Computed values

compound & case & functional & remark & result \\
\hline
dissociation of adsorbed CH3C(N)NC into adsorbed CH2C(N)NC and H on the Al/Ru-terminated RuAl(110) surface & - & r2SCAN+rVV10//rev-vdW-DF2 & the same calculation in rev-vdW-DF2 missed its lab check; the slab's lower magnetic state isn't used & activation barrier relative to the adsorbed reactant 0.88 eV \\
HfOF2 (amorphous) & ligand transfer F* + BCl3 → Cl* + BFCl2, which hands Cl to a top Hf atom (originally bonded to 6 F), 1.39 nm² slab cell & r2SCAN+rVV10 & one site of one small amorphous model & ZPE(TS) − ZPE(adsorbed state) -0.02 eV; ΔZPE‡ (separated reactants → TS) 0.01 eV; ZPE correction to E_ads before reaction 0.03 eV; difference in zero-point vibrational energy between the separated products and the separated reactants 0.02 eV \\
amorphous In-Zn oxide (In:Zn = 1:3) & O atom (of a hydroxyl; neighbours Zn at 2.05 Å (which has 4 O), In at 2.23 Å (6 O), In at 2.27 Å (4 O); H at 0.974 Å; 0.97 Å from the defect) at interstitial H (charge -1; as a hydroxyl; nearest metals In at 2.6 Å, Zn at 2.7 Å, In at 2.7 Å, Zn at 2.9 Å and Zn at 2.9 Å) & HSE06 ΔSCF on r2SCAN geometries & a learned potential made the glass; it may ionize in a larger cell; metals trap two of the electrons, and in HSE06 such forms are almost never as stable as charge +1; includes a lasting rearrangement of the glass; without the cell's charged background, about 0.2 eV higher per unit of positive charge & O 1s BE shift vs. mean O BE of the defect-free film 1.48 eV \\
α-cristobalite SiO2(101) slab bearing 4.9 single silanols (≡Si-OH) per square nanometer of surface & band of the O-H stretch of hydrogen-bonded OH bonded to Si (one mode per cell) at the reacting site after the step O-H* + Hf(OEt)4 → O-Hf(OEt)3* + EtOH, 1.6 nm² per periodic cell & r2SCAN+rVV10 & not checked against measurements; the product may have lower forms & integrated IR absorption intensity per cell, polarised along the surface normal 250 km/mol \\
alpha-calcium fluoride & yttrium at the calcium position, spin magnetic moments of 1 and 0 μB in charge states 0 and -1, respectively, metastable in charge state -1 & DFT-r2SCAN & one charge is never the lowest (negative U); one charge would lose its carrier to a band; such values missed their lab check & lattice relaxation energy in charge state 0, starting from the relaxed structure of charge state -1 1.33 eV; Huang–Rhys factor for lattice relaxation after the charge-state change -1 → 0, evaluated in charge state 0 32; effective vibrational quantum ħΩ at charge 0 along the generalized coordinate Q between charge states 0 and -1 34 meV; effective vibrational quantum ħΩ at charge -1 along the generalized coordinate Q between charge states 0 and -1 32 meV; luminescence band width at 0 K for capture of a hole by the defect with charge -1 0.61 eV \\
4H-silicon carbide & titanium at the silicon position next to magnesium at the silicon position, 4H polytype, charge 0, spin 1, on the quasi-cubic site of Si and the quasi-cubic site of Si, about C1 symmetry, nucleus: Ti with 4 C at 1.91 to 2.03 Å, part of the defect, 4.98 Å from the atom with the most spin & PBEsol on HSE06 geometries & not checked against measurements; the ground state is unsure; the sign means little, as η is near 1 & nuclear quadrupole coupling constant CQ of ⁴⁷Ti -17.9 MHz \\
amorphous indium gallium zinc oxide with an atomic ratio of In:Ga:Zn = 3:2:1 & In atom (bonded to 6 O; 3.86 Å from the defect) at an O vacancy holding two H (charge +2; as one H on metal and a hydroxyl; the missing O was bonded to 1 In, 1 Ga and 1 Zn; nearest metals Zn at 1.9 Å, Ga at 1.9 Å, In at 2.3 Å, Ga at 3.3 Å and In at 3.7 Å) & HSE06 on r2SCAN geometries & such values missed their lab check, which had only other elements; a learned potential made the glass & C_Q(¹¹⁵In) 163 MHz \\
initially bare TiN(100), after adding 8.4 O per nm² & one impact of a neutral 25 eV Ar atom, incident along the normal, aimed at a point 0.1 Å from the highest Ti atom, on a line that passes 0.10 Å from Ti at the top and 1.90 Å from O 0.2 Å above the top, slab at 0 K, depths below the host's highest atom, negative above it & r2SCAN molecular dynamics & one trajectory, not a mean & distance from the impinging particle to its closest neighbor after 44.8 fs of simulation time 2.45 Å; distance from the impinging particle to its closest neighbor after 63.7 fs of simulation time 2.92 Å; distance from the impinging particle to its closest neighbor after 82 fs of simulation time 3.53 Å \\
GeO2 in the amorphous state & one NH3 molecule, at rest in the lowest-energy site of one cell, centered 2.45 Å from the nearest atom of the pristine glass, shortest contact H–O 1.96 Å & r2SCAN+rVV10 & a learned potential made the glass & harmonic vibrational frequency of the guest's highest mode with the glass atoms frozen 3480 cm⁻¹; 2nd highest harmonic frequency of the guest (host atoms fixed) 3420 cm⁻¹; 3rd highest guest harmonic frequency in the frozen-host approximation 3310 cm⁻¹; rigid-host harmonic frequency ω of guest mode 4 (in descending order of frequency) 1640 cm⁻¹; rigid-host harmonic frequency ω of guest mode 5 (in descending order of frequency) 1590 cm⁻¹; rigid-host harmonic frequency ω of guest mode 6 (in descending order of frequency) 1300 cm⁻¹ \\
the reaction Zr(cyclo[C(CH2)CHCHCHCH])* → Zr* + cyclo[C(CH2)CHCHCHCH]* on Al-terminated D023-ZrAl3(110) & - & r2SCAN+rVV10//rev-vdW-DF2 & this method puts whole depositions too far uphill & reaction energy with each species adsorbed separately 2.10 eV \\
Si(OH)3-H + H2O2 + F⁻ reaction in water oxidizing the Si-H bond & 3 extra explicit H2O, preassociated etchant at 1 mol/L, multistep oxidation & ωB97M-V/SMD//B3LYP-D4 & this method missed its lab check & relative electronic energy of the pre-reactive complex (separated reactants set to zero) -61.2 kJ/mol; ΔEel(separated reactants → TS1, Si–O formation + 3 H transfers) 25.7 kJ/mol; electronic energy change on forming the intermediate adduct from the isolated reactants 1.0 kJ/mol; electronic energy of the product complex relative to the isolated reactants -509.7 kJ/mol \\
clean (100) facet of ZrN & ordered monolayer of the amine C18H39N (R-NH2 → RNH2*, R = octadecyl), molecular coverage 4.77 nm⁻², 1 per periodic cell & r2SCAN+rVV10 on rev-vdW-DF2 geometries & this kind of calculation missed its lab check; such changes were mostly too negative & work-function modification Δϕ due to the coating -1.36 eV \\
amorphous indium gallium zinc oxide with an atomic ratio of In:Ga:Zn = 3:1:2 & O atom (bonded to 1 In, 1 Ga and 2 Zn; 2.90 Å from the defect) at an O vacancy holding one H (charge -1; as H on metal; the missing O was bonded to 3 In; nearest metals In at 1.9 Å, In at 2.2 Å, In at 2.2 Å, Zn at 3.5 Å and Zn at 3.5 Å) & LAK on r2SCAN geometries & such values missed their lab check; a learned potential made the glass; it may ionize in a larger cell; metals trap two of the electrons, and in HSE06 such forms are almost never as stable as charge +1; includes a lasting rearrangement of the glass; the sign means little, as η is near 1 & ¹⁷O quadrupolar coupling constant C_Q 2.88 MHz \\
H transfer from adsorbed SiH3 to the Si/Ti-terminated C54-TiSi2(131) surface (unit cell with a < b < c) to give SiH2* and H* & - & optB88-vdW//rev-vdW-DF2 & the same calculation in rev-vdW-DF2 missed its lab check & activation barrier relative to the adsorbed reactant 0.36 eV \\
heavily hafnium-doped GaN (P63mc, 6.25% of the gallium replaced, 2.7×10²¹ dopant atoms/cm³) & neutral dopants in a periodic supercell, undoped r2SCAN lattice parameters, without SOC & HSE06 on r2SCAN geometries & not checked against measurements & mean energy of the lowest Hf d resonance in the conduction band relative to the VBM 5.22 eV; lower band edge of the lowest Hf d resonance in the conduction band, referenced to the valence band maximum 5.03 eV; top of the lowest Hf d level in the conduction band above the valence band edge 5.52 eV; electron filling of the lowest Hf d-derived level in the conduction band 0.0 %; Hf character of the lowest Hf d-derived conduction-band level 52 % \\
hydroxylated α-Al2O3(0001), with 15.3 bridging OH per nm² & C atom (in a molecule with no bond to the surface; bonded to H and 2 C) of intact adsorbed 2,2,6,6-tetramethyl-3,5-heptanedione (enol), coverage 0.73 per nm² & r2SCAN on r2SCAN+rVV10 geometries & - & Bader atomic charge q(C) in the electronic ground state 0.09 e; Q_Bader of C (final state, incl. core-hole charge) -1.25 e; Bader electrons gained by the adsorbate upon core-hole creation (overestimates the charge transfer) 0.07 \\